Task: estimate the r2SCAN+rVV10 result for Pb_S defect in a free-standing 2H-WS2 monolayer.
Answer: lowest-energy charge state for a mid-gap Fermi level 0.00 e

Task: estimate the r2SCAN+rVV10 result for a vacancy of S in free-standing monolayer 2H-MoS2.
Answer: lowest-energy charge state for a mid-gap Fermi level 0.00 e

Task: estimate the dielectric-dependent range-separated hybrid r2SCAN result for Re_W with an adjacent Se vacancy in freestanding single-layer 2H-WSe2.
Answer: lowest-energy charge state for a mid-gap Fermi level 0.00 e, largest stable q (signed) 1 e and lowest stable charge state -1 e

Task: estimate the r2SCAN+rVV10 result for an adatom of O on free-standing monolayer 2H-MoSe2.
Answer: lowest-energy charge state for a mid-gap Fermi level 0.00 e

Q: What does rev-vdW-DF2 give for Mo substitutional at the Zr site of freestanding single-layer 1T-ZrS2?
A: The lowest-energy charge state for a mid-gap Fermi level is 0.00 e.

Task: estimate the r2SCAN+rVV10 result for platinum on the nitrogen site in freestanding monolayer h-BN.
Answer: lowest-energy charge state for a mid-gap Fermi level 0.00 e

Task: estimate the dielectric-dependent range-separated hybrid r2SCAN result for NO at an tellurium site in freestanding monolayer 2H-MoTe2.
Answer: lowest-energy charge state for a mid-gap Fermi level 0.00 e, largest stable q (signed) 1 e and lowest stable charge state -1 e